Computed values

compound  space group  method  volume [Å³ per atom]
orthorhombic YPt2In  #38  r2SCAN  20
rhombohedral AgTi2(AsO4)3  #167  r2SCAN  14
triclinic Tl2FePuO8  #2  r2SCAN  14
Ce4Pd12Sn25  Im-3  r2SCAN  23
triclinic AcSi7P10  #1  r2SCAN  20
rhombohedral Sc2AlCrS6  #146  r2SCAN  19
tetragonal La4YSn3  #140  r2SCAN  32
monoclinic SrAu2(SO4)4  #12  r2SCAN  15
monoclinic Sc4Mg5In  #12  r2SCAN  23
tetragonal HfPdAu  #129  r2SCAN  18
CsNaIn2I8  P-3  r2SCAN+rVV10  43
cubic MgCu4Bi  #216  r2SCAN  15
LaZnAl  Imma  r2SCAN  22
tetragonal Mg30AlVO32  #123  r2SCAN+U  9
rhombohedral Ni2AgSi4  #166  r2SCAN  14
Y5O4F7  Aea2  r2SCAN  13
NaPuTeSe  R3m  r2SCAN+rVV10  29
monoclinic palladous sulfate (PdSO4)  #9  r2SCAN+rVV10  14
monoclinic Mg3Cu2Ga4  #12  r2SCAN  17
orthorhombic KHg2InS4  #23  r2SCAN+rVV10  27
trigonal NbNi8Pt3  #156  r2SCAN  12
tetragonal FrLiZnS2  #119  r2SCAN  24
tetragonal Ti2TaRu  #123  r2SCAN  16
orthorhombic HfZr2CoCu2Al3  #38  r2SCAN  16